Ti₃Cu₄Sn₄ [Immm] by r2SCAN -> states at Fermi level with spin-orbit coupling 0.38 per eV per atom
TaMnFeAl [F-43m] by r2SCAN -> states at Fermi level with spin-orbit coupling 0.42 per eV per atom, cohesive energy with spin-orbit coupling 4.93 eV/atom
Ba₂PdSn₃ [Fmmm] by r2SCAN -> states at Fermi level with spin-orbit coupling 0.55 per eV per atom
ScHfAu₄ [C2/m] by r2SCAN -> states at Fermi level with spin-orbit coupling 0.18 per eV per atom
LiMn₅I₁₂ [C2/m] by r²SCAN+U+rVV10 -> states at Fermi level with spin-orbit coupling 0.42 per eV per atom
TiRh₄Zn₂Sn [P4/mmm] by r2SCAN -> states at Fermi level with spin-orbit coupling 0.29 per eV per atom
Y₅BiSb₄ [R3̄m] by r²SCAN+rVV10 -> states at Fermi level with spin-orbit coupling 0.14 per eV per atom
La₆Bi₃SbSe₂ [C2/m] by r²SCAN+rVV10 -> states at Fermi level with spin-orbit coupling 0.39 per eV per atom
Mg5In12Sn2 [C2/m] by r2SCAN -> states at Fermi level with spin-orbit coupling 0.40 per eV per atom
ScCuAu₄ [P4/mmm] by r2SCAN -> states at Fermi level with spin-orbit coupling 0.36 per eV per atom
TiTaTe₄ [C2/m] by r²SCAN+rVV10 -> states at Fermi level with spin-orbit coupling 0.55 per eV per atom
LaCoPdSb2 [P4/nmm] by r2SCAN -> states at Fermi level with spin-orbit coupling 0.39 per eV per atom
La₆SbAs₂Se₃ [C2/m] by r²SCAN+rVV10 -> states at Fermi level with spin-orbit coupling 0.40 per eV per atom
Ba₅Au₂Zn₅ [C2/m] by r2SCAN -> states at Fermi level with spin-orbit coupling 0.65 per eV per atom
Ra₃Al₂Ge₂ [Immm] by r2SCAN -> states at Fermi level with spin-orbit coupling 0.38 per eV per atom
Hf₂FeRh [P4/mmm] by r2SCAN -> states at Fermi level with spin-orbit coupling 0.54 per eV per atom, cohesive energy with spin-orbit coupling 6.04 eV/atom
Sr₂Pd₆SnAs [R3̄m] by r2SCAN -> states at Fermi level with spin-orbit coupling 0.40 per eV per atom
ordered PdSn₀.₅Ge₀.₅ [P2₁/m] by r2SCAN -> states at Fermi level with spin-orbit coupling 0.30 per eV per atom
Sr2PtSbN [P4/mmm] by r²SCAN+rVV10 -> states at Fermi level with spin-orbit coupling 0.26 per eV per atom
Ac₃Cu₂RuO₉ [C2/m] by r2SCAN -> states at Fermi level with spin-orbit coupling 0.17 per eV per atom
CaY₂HfN₄ [P2/m] by r2SCAN -> states at Fermi level with spin-orbit coupling 0.008 per eV per atom, cohesive energy with spin-orbit coupling 6.22 eV/atom
Ca₂Bi [P4/nmm] by r²SCAN+rVV10 -> states at Fermi level with spin-orbit coupling 0.12 per eV per atom
Ca₂Pd₅Zn₂Bi [P4/mbm] by r2SCAN -> states at Fermi level with spin-orbit coupling 0.21 per eV per atom
ScTi2SnC [P4/mmm] by r2SCAN -> states at Fermi level with spin-orbit coupling 0.60 per eV per atom